Calculated properties

Compound  Space group  Case  Method  Remark  Result
Al4Zr2C5  R-3m, #166  -  revTPSS  -  density of states N(E) averaged over approximately EF ± 0.4 eV 0.172 states/eV per atom
Nb2MoZn  P4/mmm, #123  titanium atom occupying a niobium lattice site, on 1 of 16 sublattice sites  DFT-r2SCAN  -  ΔE_sub -0.43 eV
SnGe2SSe2  P3m1, #156  -  PET-OMat-S (machine-learned potential)  -  heat of formation -0.28 eV atom⁻¹
In4Sb2Te9  C2/m, #12  -  HSE12s  -  calculated band gap 0.00 eV
MgVO3  Cmcm, #63  silicon atom occupying a magnesium lattice site, on 1 of 6 sublattice sites  DFT-HSE06  -  calculated E_LUMO − E_HOMO 0.707 eV; total spin magnetic moment of the cell 8 Bohr magnetons; maximum site-projected spin moment 1.561 Bohr magnetons
ZrGeO4  P21/c  (010) surface, 7.0 Å film  WC  doubtful: it includes the strain energy of another functional's geometry  γ_surf 1.17 J m⁻²
CuB2C8N8  C2/m  -  DFT (LDA)  -  maximum site-projected spin moment 0.659 Bohr magnetons
ordered BaSe0.25Te0.75  Pmmm, #47  arsenic atom occupying a tellurium lattice site (site 2 of 2), on 1 of 12 sublattice sites  PET-OMat-S (machine-learned potential)  -  ΔE_sub 1.90 eV